gas-phase ligand exchange Ru(C2H5)Cp(CO)2 + Al(CH3)2Cl → RuCpCl(CO)2 + Al(C2H5)(CH3)2 by ωB97M-V//ωB97X-D3(BJ) (remark: not checked against measurements) => ΔH of reaction at 298 K 83.9 kJ/mol, ΔG_rxn (100 °C, 1 bar) 79.0 kJ/mol, ΔG_rxn (200 °C, 1 bar) 78.1 kJ/mol, ΔG_rxn (300 °C, 1 bar) 77.2 kJ/mol, ΔG_rxn (400 °C, 1 bar) 76.3 kJ/mol
gas-phase reaction Ni(dmamp)2 + H2 → NiH(dmamp) + Hdmamp, dmamp: 1-dimethylamino-2-methyl-2-propoxo by ωB97M(2)//PBE0-D3(BJ) (remark: not checked against measurements; far from the other functionals; a ground state's spin is unsure) => enthalpy change of the reaction at 298 K 218.1 kJ/mol
gas-phase reaction Rh(EtCp)(chd) → Rh(cyclo[CH2CHCHCHCHCH])(EtCp) + H, chd: 1,3-cyclohexadiene by PBE0-D3(BJ) (remark: not checked against measurements) => molar reaction enthalpy at 298 K 334.1 kJ/mol, entropy change on reaction at a temperature of 298 K and a pressure of 1 bar 127 J/(mol K)
the gas-phase abstraction RuCl2(CO)3 + SiH3 → RuCl(CO)3 + SiH3Cl by PW6B95-D3(BJ)//ωB97X-D3(BJ) (remark: the same calculation in ωB97M-V missed its lab check on transition metals' reaction enthalpies) => ΔH of reaction at 298 K -165.8 kJ/mol
gas-phase reaction Ir(MeCp)(chd) → IrH(chd) + cyclo[C(CH2)CHCHCHCH], chd: 1,3-cyclohexadiene by RPBE//PBE0-D3(BJ) (remark: not checked against measurements) => molar reaction enthalpy at 298 K 278.3 kJ/mol
gas-phase addition pathway from MoO2Br2 + H2 to Mo(OH)2Br2 by PW6B95-D3(BJ)//ωB97X-D3(BJ) (remark: not checked against measurements) => ΔH of reaction at 298 K 8.1 kJ/mol
gas-phase reaction CoCp(CO)2 + NH3 → Co(NH2)(CO)2 + CpH by PBE0-D3(BJ) (remark: not checked against measurements; a ground state's spin is unsure) => enthalpy change of the reaction at 298 K 176.1 kJ/mol, reaction entropy at a temperature of 298 K and a pressure of 1 bar 66 J/(mol K)
gas-phase reaction Rh(acac)(cod) → Rh(CH3)(cod) + CH3C(O)CHCO, acac: acetylacetonate, cod: 1,5-cyclooctadiene by ωB97M-V//PBE0-D3(BJ) (remark: not checked against measurements) => molar reaction enthalpy at 298 K 304.8 kJ/mol
gas-phase reaction cyclo[CH2CHCHCH2CHCHCHCH] → cyclo[CHCHCHCHCHCHCHCH] + H2 by r²SCAN+rVV10//PBE0-D3(BJ) (remark: not checked against measurements) => molar reaction enthalpy at 298 K 94.6 kJ/mol
gas-phase reaction BEt3 + HF → BEt2F + C2H6 by ωB97M-V//PBE0-D3(BJ) => enthalpy change of the reaction at 298 K -147.2 kJ/mol, Gibbs free energy of reaction at 298 K and 1 bar -154 kJ/mol, Gibbs free energy of reaction at 500 K and 1 bar -158 kJ/mol, Gibbs free energy of reaction at 700 K and 1 bar -162 kJ/mol
gas-phase formation of Ga(CH3)2(OOH) and CH4 from Ga(CH3)3 and H2O2 by protonolysis by CCSD(T)//ωB97X-D3(BJ) => ΔH of reaction at 298 K -94.5 kJ/mol
gas-phase reaction CoF2 → CoF + F by rev-vdW-DF2//PBE0-D3(BJ) => molar reaction enthalpy at 298 K 532.4 kJ/mol